DFT results

clean RuAl(110), surface Ru atom (bonded to 6 Al and 4 Ru, and to F of the adsorbate; level with the adsorbate-free surface's top heavy atom; one of 3 alike) beside reacted SF4 (split into FS (on Ru), F (on Al) and 2 × F (on Al and Ru)), surface coverage 1.00 nm⁻² by RPBE ΔSCF on r2SCAN+rVV10 geometries (remark: its lab check passed, but had no case like this; its calibration, in a metal, may not carry over; other products may be lower) -> Ru 3d5/2 core-electron binding energy (CEBE) from EF on a scale anchored to one measured line 278.52 eV
Ru(0001)-(2×2) with 0.25 ML of O in hcp sites, Ru atom (in C7H9Ru; bonded to 5 C, and to O and 4 Ru of the surface) of the adsorbed product of the step Ru(EtCp)2 → Ru(EtCp)* + EtCp*, surface coverage 0.99 nm⁻² by r2SCAN ΔSCF on r2SCAN+rVV10 geometries (remark: its lab check passed, but had no case like this; the product may have lower forms; less sure for a transition metal in a compound) -> Ru 3d5/2 core-electron binding energy (CEBE) from EF on a scale anchored to one measured line 279.97 eV, Ru 3d5/2 binding energy shift relative to the substrate peak -0.02 eV, Ru 3d5/2 BE shift from the substrate line (initial-state part only) -0.25 eV, final-state relaxation term in BE(Ru 3d5/2) − BE(substrate Ru 3d5/2) 0.23 eV